Computed values

At the r2SCAN level, rhodium on the magnesium site (Rh_Mg) in wolframite-type WMgO4 (1 in 4) shows a substitution energy of 6.04 eV.